Computed values

amorphous In-Ga-Zn oxide (In:Ga:Zn = 3:1:2), O atom (bonded to 3 In and 1 Ga; to 2 In and 1 Ga without the defect; 3.51 Å from the defect) at an O vacancy (charge 0; the missing O was bonded to 1 In, 1 Ga and 2 Zn; nearest metals Ga at 1.7 Å, In at 1.9 Å, Zn at 2.4 Å, Zn at 2.9 Å and Zn at 2.9 Å)
functional: r2SCAN
remark: not checked against measurements; a learned potential made the glass; includes a lasting rearrangement of the glass; with the core hole its sign may differ
ΔE_B(O 1s, initial state) with respect to the pristine-film O average: -0.06 eV
defect-induced initial-state shift in the O 1s binding energy of the same atom: 0.23 eV

hydroxylated α-cristobalite SiO₂(101) (single silanols, 4.9 OH/nm²), band of the Hf-O stretch of OH bonded to Hf (one mode per cell) at the reacting site before the step Hf-O-H* + SiH3(NiPr2) → Hf-O-SiH3* + HNiPr2 (earlier: HfCl4 binds at O-H and loses Cl as HCl, then H2O replaces the grafted group's Cl with OH, releasing HCl (three times)), cell area 1.6 nm²
functional: rev-vdW-DF2
remark: such values missed their lab check in r2SCAN+rVV10; less sure, as it couples to atoms that were held
harmonic vibrational frequency: 685 cm^-1

α-aluminium oxide, Va_O–C_O center, charge -1, spin 1/2, about C1 symmetry, nucleus: Al with 5 O at 1.89 to 2.08 Å and 1 C at 1.91 Å, 5.68 Å from the atom with the most spin
functional: PBEsol on HSE06 geometries
remark: the isotropic part lacks core polarization
isotropic component of the aluminum-27 hyperfine interaction: 116 MHz
²⁷Al anisotropic hyperfine constant b (A∥ = a + 2b): 5.52 MHz

isolated H⁰–Zn⁰ atom pair, pair energy minus the sum of the isolated-atom energies, lowest state found
functional: scalar-relativistic r2SCAN
remark: not checked against measurements
E_int at R = 0.25 Å: 407.2 eV
E_int at R = 0.3 Å: 261.9 eV
E_int at R = 0.35 Å: 174.9 eV
E_int at R = 0.4 Å: 121.1 eV
E_int at R = 0.45 Å: 86.52 eV
E_int at R = 0.5 Å: 63.48 eV

the gas-phase dissociative electron attachment e⁻ + n-C5H12 → CH3CH2CH2CH2CH2 + H⁻, parent molecule: pentane
functional: B2GP-PLYP-D3(BJ)//ωB97X-D3(BJ)
remark: not checked against measurements
0 K thermochemical threshold energy: 3.71 eV

isolated Nb⁰–Bi⁰ atom pair, spin-polarized (unrestricted), lowest state found
functional: scalar-relativistic CCSD(T)
remark: unlike r2SCAN's
difference between the numbers of majority- and minority-spin electrons at 1.3 Å: 0.00

Cl⁺ fragment ion production via e⁻ + BiCl₂ → BiCl + Cl⁺ + 2e⁻ in the gas phase
functional: ωB97M-V//ωB97X-D3(BJ)
remark: not checked against measurements
0 K thermochemical threshold energy: 15.74 eV

substitutional nitrogen impurity (N_O) in amorphous In-Ga-Zn-O of composition In:Ga:Zn = 1:4:1, in place of an O atom that had three Ga nearest neighbors at 1.81, 1.93 and 1.94 Å
functional: HISS
remark: a learned potential made the glass; not checked against measurements, and a related check on crystals missed; a single hole may be bound too weakly; one site in one model; includes a lasting rearrangement of the glass
trap depth E_c − E_t (-/0): 2.25 eV
trap level E_t − E_v (-/0): 1.93 eV

2×1-reconstructed (100) face of silicon with one hydrogen atom chemisorbed on every dimer atom, band of the scissor of CH2 bonded to two C (mixed with the antisymmetric deformation of CH3 bonded to O; one mode per cell) at the reacting site after the step Si-H* + Si(nPr)(OMe)3 → Si-Si(nPr)(OMe)2* + MeOH, cell area 1.2 nm²
functional: PBEsol
remark: the product may have lower forms
harmonic vibrational frequency: 1398 cm^-1

thermal ALD of CoSi on Co/Si-terminated CoSi(100) from Co(CH2CHCH2)(CO)3, then SiH4, then H2, doses: 10 Pa for 2 s then 100 Pa for 10 s then 100 Pa for 10 s, with 5 s purges
functional: a mean-field microkinetic model on RPBE//rev-vdW-DF2 (worse than guessing on published processes)
remark: this model missed its lab check; growth from the precursor alone may be false; the model has no sink for the precursor's carbon, so any that stays limits growth; self-limited growth, off the film's composition; growth that counts as self-limited may still rise with the dose
net growth per cycle (GPC) of Co at 400 °C: 0.28 atoms/nm²
net growth per cycle (GPC) of Si at 400 °C: 0.56 atoms/nm²

free-standing (100) film of 6 cation layers cut from body-centred tetragonal (P42/mnm) ZnO, clean slab, indexed to a 5.5 × 5.5 × 3.3 Å bulk cell
functional: r2SCAN+rVV10
remark: not checked against measurements
⟨d_M–O⟩ for surface μ_3-O: 1.88 Å
mean Bader charge q_B of μ_3-O at the surface: -1.23 e
⟨d_M–O⟩ for surface μ_4-O: 1.97 Å
mean Bader charge q_B of μ_4-O at the surface: -1.26 e

the gas-phase dissociative electron attachment e⁻ + SnMe(NH2)3 → SnMe(NH2)2 + NH2⁻
functional: r2SCAN-D4//ωB97X-D3(BJ)
remark: not checked against measurements
0 K thermochemical threshold energy: 2.33 eV

CH₃CH₂CH₃(ads) on the mixed Mo–Si termination of tetragonal MoSi₂(110)
functional: detailed balance with unit sticking on r2SCAN+rVV10//rev-vdW-DF2
remark: the same calculation in rev-vdW-DF2 missed its lab check on binding energies
log10 of the rate constant for desorption in s⁻¹ at 200 °C: 10.1
log10 of the rate constant for desorption in s⁻¹ at 300 °C: 10.9
log10 of the rate constant for desorption in s⁻¹ at 400 °C: 11.5

the reaction RuCp2* → Ru(cyclo[CCHCHCHCH])(Cp)* + H* on Ru(0001) precovered with 7.5 H per nm², 1.59 nm² cell
functional: optB88-vdW//rev-vdW-DF2
remark: the same calculation in rev-vdW-DF2 missed its lab check on clean surfaces' barriers
E_TS − E_IS, with the adsorbed reactant as initial state: 0.25 eV
transition-state energy relative to that on the clean surface, both referenced to the gas phase: 0.01 eV

bare W(100), one impact of a neutral 8 eV He atom, incident along the normal, on a line that passes 1.19 Å from W at the top and 1.11 Å from W 1.5 Å below the top, slab at 0 K, depths below the host's highest atom, negative above it
functional: r2SCAN molecular dynamics
remark: one trajectory, not a mean
E_kin,slab(t = 0.7 fs): 0.00 eV
E_kin,slab(t = 4 fs): 0.00 eV
E_kin,slab(t = 7.3 fs): 0.00 eV
E_kin,slab(t = 10.8 fs): 0.00 eV
E_kin,slab(t = 14.7 fs): 0.02 eV
E_kin,slab(t = 19.4 fs): 0.12 eV

slab model of the monoclinic HfO₂ (1̄11) surface (P21/c, free-standing, 5 cation layers), +3% in-plane biaxial strain, unpassivated
functional: r2SCAN+rVV10
remark: the same calculation in HSE06 missed its lab check; the k-mesh can miss a band edge
bulk-referenced ionization potential (average of the two surfaces): 7.10 eV